First-principles data

Within r²SCAN, the (100) surface plane of PdIrSi2 [Pmn21] (thickness t = 3.5 Å) (remark: doubtful: it includes the strain energy of another functional's geometry) is found to have a surface energy γ of 1.52 J m⁻².
The (001) surface of CrSb2 [Pnnm] (7.8 Å film) was studied in r²SCAN (remark: not the ground state; doubtful: it includes the strain energy of another functional's geometry), where its surface energy γ equals 0.59 J m⁻².
Within PET-OMat-S (machine-learned potential), the (11-20) surface plane of Cs4PBr [R-3m] (thickness t = 6.2 Å) is found to have a surface energy γ of 0.07 J m⁻².
The (11-20) surface plane of LuF3 [P-3m1] (thickness t = 7.7 Å) was studied in WC, where its surface energy γ equals 0.51 J m⁻².
The (001) surface plane of Al2NiCo [Cmcm] (thickness t = 8.2 Å) was studied in MACE-MPA-0 (machine-learned potential), where its surface energy γ equals 1.75 J m⁻².
The (010) surface plane of alpha-HGaO2 (thickness t = 6.0 Å) was studied in GGA-PBE (remark: doubtful: it includes the strain energy of another functional's geometry), where its surface energy γ equals 1.15 J m⁻².
The (11-20) surface plane of AlScN2 [P3m1] (thickness t = 5.0 Å) was studied in GGA-PBE (remark: doubtful: it includes the strain energy of another functional's geometry), where its surface energy γ equals 1.67 J m⁻².
The (100) surface plane of NiCoFe [C2/m] (thickness t = 5.9 Å) was studied in DFT-LDA, where its surface energy γ equals 2.50 J m⁻².
Within r²SCAN, the (10-10) surface of Cd6S3TeSe2 [P31m] (6.5 Å film) (remark: doubtful: it includes the strain energy of another functional's geometry) is found to have a surface energy γ of 0.36 J m⁻².
Within GGA-PBEsol, the (10-10) surface plane of wurtzite AlP (thickness t = 16.7 Å) is found to have a surface energy γ of 0.88 J m⁻².
The (10-10) surface plane of wurtzite CdSe [P63mc] (thickness t = 7.6 Å) was studied in WC (remark: doubtful: it includes the strain energy of another functional's geometry), where its surface energy γ equals 0.36 J m⁻².
The (11-20) surface plane of MoGeC2 [P3m1] (thickness t = 4.8 Å) was studied in r²SCAN (remark: doubtful: it includes the strain energy of another functional's geometry), where its surface energy γ equals 1.81 J m⁻².
The (100) surface plane of Al2NiPt [P21] (thickness t = 9.5 Å) was studied in GGA-PBEsol, where its surface energy γ equals 1.80 J m⁻².
Within MACE-MPA-0 (machine-learned potential), the (110) surface plane of AuPd [Pm-3m] (thickness t = 6.8 Å) is found to have a surface energy γ of 1.10 J m⁻².
The (010) surface plane of Bi3Al2Ga [Imm2] (thickness t = 6.7 Å) was studied in GGA-PBEsol, where its surface energy γ equals 0.51 J m⁻².
Within RPBE+D3, the (110) surface plane of α-KBH4 [F-43m] (thickness t = 11.9 Å) is found to have a surface energy γ of 0.28 J m⁻².
Within PBEsol+D3(BJ), the (10-10) surface plane of wurtzite AlN [P63mc] (thickness t = 10.8 Å) (remark: doubtful: it includes the strain energy of another functional's geometry) is found to have a surface energy γ of 2.73 J m⁻².
Within GGA-PBE, the (11-20) surface plane of AlInNSb [R3m] (thickness t = 5.9 Å) is found to have a surface energy γ of 0.41 J m⁻².
Within GGA-PBE, the (100) surface plane of rutile GeO2 (thickness t = 6.7 Å) is found to have a surface energy γ of 0.78 J m⁻².
Within PW91, the (11-20) surface plane of NbTaC2 [P-6m2] (thickness t = 4.5 Å) (remark: doubtful: it includes the strain energy of another functional's geometry) is found to have a surface energy γ of 2.54 J m⁻².
Within SevenNet-0 (machine-learned potential), the (100) surface plane of MoNb [Cmmm] (thickness t = 4.8 Å) is found to have a surface energy γ of 2.89 J m⁻².
Within GGA-PBE, the (010) surface plane of CrAs [Pnma] (thickness t = 5.4 Å) is found to have a surface energy γ of 1.34 J m⁻².
Within GGA-PBEsol, the (100) surface of TaW [Cmmm] (8.0 Å film) is found to have a surface energy γ of 3.69 J m⁻².
The (10-11) surface plane of GeSb2Te4 [R-3m] (thickness t = 7.3 Å) was studied in GGA-PBE, where its surface energy γ equals 0.21 J m⁻².
The (010) surface of NaAgH2F4 [C2/m] (7.0 Å film) was studied in SevenNet-0 (machine-learned potential), where its surface energy γ equals 0.21 J m⁻².
The (110) surface of PbTe [Fm-3m] (13.5 Å film) was studied in PET-OMat-S (machine-learned potential), where its surface energy γ equals 0.21 J m⁻².
Within MACE-MPA-0 (machine-learned potential), the (110) surface plane of Hf2MgN3I [P4/mmm] (thickness t = 6.7 Å) is found to have a surface energy γ of 0.66 J m⁻².
The (010) surface of TiNbSiGe [Cm] (7.2 Å film) was studied in r²SCAN, where its surface energy γ equals 1.73 J m⁻².
Within GGA-PBEsol, the (010) surface plane of VHf2CN2 [Imm2] (thickness t = 6.6 Å) (remark: doubtful) is found to have a surface energy γ of 1.53 J m⁻².
The (100) surface plane of ZrHfS4 [I-4m2] (thickness t = 5.1 Å) was studied in GGA-PBE, where its surface energy γ equals 0.21 J m⁻².
Within rev-vdW-DF2, the (10-10) surface plane of NbTa5N6 [P-62m] (thickness t = 9.0 Å) (remark: doubtful: it includes the strain energy of another functional's geometry) is found to have a surface energy γ of 3.57 J m⁻².
Within GGA-PBE, the (100) surface plane of BiSbTe3 [Immm] (thickness t = 9.1 Å) is found to have a surface energy γ of 0.13 J m⁻².